Calculated properties

Al3RhIr2Zr3 (P31m), neutral iridium-site vacancy, 27-atom cell by HSE06 hybrid DFT → density of states within about 0.4 eV of the Fermi level 0.474 states/eV per atom
HfMoGa6 (P4/mmm), neutral Ga-on-Mo antisite, 32-atom cell by DFT (PBEsol) → density of states within about 0.4 eV of the Fermi level 0.358 states/eV per atom
Pd2PtTe6 (P-3m1), neutral carbon in an interstitial position, 36-atom cell by rev-vdW-DF2 → density of states within about 0.4 eV of the Fermi level 0.429 states/eV per atom
Y4PSe2S (P2/m), bromine substituting for sulfur, 1 in 4 by BEEF-vdW → density of states within about 0.4 eV of the Fermi level 0.408 states/eV per atom
Zn2HfY (P4/mmm), lithium substituting for zinc, 1 in 16 by GAM → density of states within about 0.4 eV of the Fermi level 0.734 states/eV per atom
Ga2Co2Y (Cmme) by HSE06 hybrid DFT → density of states within about 0.4 eV of the Fermi level 0.436 states/eV per atom
Sr2CuGa (R3m), Na substituting for Sr (site 1 of 2), 1 in 14 by HSE06 hybrid DFT → density of states within about 0.4 eV of the Fermi level 0.611 states/eV per atom
TiTaC (P3m1), neutral Ti-on-Ta antisite, 27-atom cell by rev-vdW-DF2 → density of states within about 0.4 eV of the Fermi level 0.763 states/eV per atom
GaNiRuMg (F-43m) by OFR2 → density of states within about 0.4 eV of the Fermi level 0.441 states/eV per atom
InCu2Pt3 (Cmmm) by DFT (PBEsol) → density of states within about 0.4 eV of the Fermi level 0.419 states/eV per atom, shear modulus (Hill average) 63.98 GPa, Young's modulus (Hill average) 174.0 GPa, Poisson's ratio (Hill average) 0.360, longitudinal speed of sound in a polycrystal 4.300 km/s, transverse speed of sound in a polycrystal 2.012 km/s
Ni3Pt3Ge4 (Amm2) by AM05 → density of states within about 0.4 eV of the Fermi level 0.412 states/eV per atom
AlZn3Y4 (R-3m) by r2SCAN+SOC → density of states within about 0.4 eV of the Fermi level 0.688 states/eV per atom
Ga3RuSc3Ge2 (P31m), tungsten substituting for scandium, 1 in 9 by r2SCAN meta-GGA → density of states within about 0.4 eV of the Fermi level 0.300 states/eV per atom
CaLa2CSn (P4/mmm), neutral lanthanum self-interstitial, 30-atom cell by HSE06 hybrid DFT → density of states within about 0.4 eV of the Fermi level 0.308 states/eV per atom
Cu2Zr2GeSiP2 (P-4m2), neutral phosphorus-on-germanium antisite defect, 32-atom cell by DFT-LDA → density of states within about 0.4 eV of the Fermi level 0.231 states/eV per atom
LaIr3Pt2 (P6/mmm) by DFT (PBEsol) → density of states within about 0.4 eV of the Fermi level 0.827 states/eV per atom